When the band of the bend of OH bonded to Si (the 3rd highest in wavenumber of 3 such; 3 modes per cell) at the reacting site before the step Hf-O-H* + HfCl4 → Hf-O-HfCl3* + HCl (earlier: HfCl4 binds at O-H and loses Cl as HCl, then H2O replaces the grafted group's Cl with OH, releasing HCl (three times)) on α-cristobalite SiO2(101) with 4.9 single silanols per nm² (1.6 nm² cell) is calculated with r2SCAN+rVV10 (remark: such values missed their lab check in r2SCAN+rVV10; less sure, as it couples to atoms that were held), the harmonic wavenumber of the lowest mode in the band is 880 cm^-1, the max. harmonic freq. in the band is 903 cm^-1, the band position in the harmonic approximation with the electric vector perpendicular to the surface is 898 cm^-1 and the harmonic wavenumber for an electric field parallel to the surface is 892 cm^-1.
We ran harmonic transition-state theory on r2SCAN+rVV10//rev-vdW-DF2 on CFO* → CF* + O* on Cu(111) (remark: the same calculation in rev-vdW-DF2 missed its lab check on barriers) and found that its log10 k_fwd (s⁻¹) at 200 °C is -9.5, its log10 k_fwd (s⁻¹) at 300 °C is -5.7, its log10 k_fwd (s⁻¹) at 400 °C is -3.1 and its base-10 logarithm of the per-site reverse rate constant in s⁻¹ at 300 °C and unit coverages is 5.1.
When P on Si's site next to interstitial H in zinc-blende SiGe (space group F-43m) (an ordered alloy, charge +1, spin 1/2, about C3v symmetry, nucleus: H with 1 P at 1.50 Å and 1 Ge at 1.85 Å, part of the defect, 1.85 Å from the atom with the most spin) is calculated with PBEsol on HSE06 geometries (remark: this charge is never the stable one), the Voronoi spin population of the atom is 0.109 electrons.
When scission of surface-bound CH3N(CH3)CH2CN(CH3)CH3 into surface-bound CH3N(CH3)CH2C and N(CH3)2 on the Al/Ni termination of NiAl(110) is calculated with r2SCAN+rVV10//rev-vdW-DF2 (remark: the same calculation in rev-vdW-DF2 missed its lab check), the activation energy from the adsorbed reactant is 0.60 eV.
When Sn at the Σ5 (210)[001] symmetric tilt grain boundary in bcc Mo (one solute atom per 0.89 nm²) is calculated with DFT-r2SCAN (remark: only its sign was checked against measurements), the Rice-Wang change in work of separation per solute atom, solute left in its as-cleaved position (negative if embrittling) is -1.44 eV and the areal change in separation energy caused by the solute, with no solute rearrangement to other sites on the fracture surface is -0.26 J/m^2.
We ran PBEsol ΔSCF on r2SCAN+rVV10 geometries on a surface Co atom (bonded to 7 Si, and to Zr of the adsorbate; 0.6 Å below the adsorbate-free surface's top heavy atom; one of 3 alike) beside intact adsorbed Zr(NEtMe)4 on clean CoSi2(111) with the surface stacking sequence Si/Co/Si (coverage 0.91 per nm²) (remark: its lab check passed, but had no case like this) and found that its cobalt 2p3/2 core-electron binding energy shift (ΔCEBE) from the same level in the substrate is -0.15 eV.
We ran optB88-vdW//rev-vdW-DF2 on the bond scission of adsorbed Al(C2H5)F that gives AlF* and C2H5* on the Al-terminated (110) surface of Al3Ta (remark: this method puts whole depositions too far uphill) and found that its energy change of the surface reaction, each species adsorbed on its own is 0.78 eV.
When the gas-phase dissociative ionization e⁻ + SeO2Cl2 → SeO2Cl⁺ (rearranged) + Cl + 2 e⁻ is calculated with PBE0-D3(BJ)//ωB97X-D3(BJ) (remark: not checked against measurements), the thermochemical reaction threshold ΔE(0 K) is 11.84 eV.
We ran rev-vdW-DF2 on COOH adsorbed on Si-terminated PtSi(011) (axes b < a < c) (remark: this method missed its lab check) and found that its formation energy relative to H2O(g), CH4(g) and H2(g) is 1.40 eV.
We ran r2SCAN+rVV10 on one NH3 molecule in silicon oxycarbide (amorphous, 9 at% C, 0 at% H, model formula Si42C10O64) (at one cell's bottleneck, in a ring of 9 Si and 9 O atoms, centred 2.39 Å from the nearest atom of the undisturbed glass, closest contact H to O 2.17 Å) (remark: not checked against measurements; the glass is a bond-switching model; for the intact gas, which may also react with the glass) and found that its bottleneck energy of the easiest permeation path through the glass, relative to the permeant in vacuum is -0.04 eV, its bottleneck energy of the easiest diffusion path through the glass, relative to the most stable site is 1.07 eV and its ZPE correction to the activation energy of permeation is 0.11 eV.
When the homogeneous gas reaction in which IrCl(CO)3 oxidatively adds SiH4 to afford IrH(SiH3)Cl(CO)3 is calculated with PW6B95-D3(BJ)//ωB97X-D3(BJ) (remark: the same calculation in ωB97M-V missed its lab check on transition metals' reaction enthalpies), the reaction enthalpy ΔHr (298 K) is -39.7 kJ/mol.
When an O atom (bonded to 2 In and 1 Zn; to 2 In and 2 Zn without the defect; 2.92 Å from the defect) at an O vacancy holding two H (charge +2; as one H on metal and a hydroxyl; the missing O was bonded to 2 In and 1 Ga; nearest metals Ga at 1.7 Å, In at 2.1 Å, Zn at 3.2 Å, In at 3.3 Å and Zn at 3.4 Å) in amorphous In-Ga-Zn-O (In:Ga:Zn = 5:1:6) is calculated with DFT-r2SCAN (remark: such values missed their lab check; a learned potential made the glass), the C_Q (e²qQ/h) of ¹⁷O is 4.11 MHz and the asymmetry ηQ of the quadrupole coupling tensor is 0.75.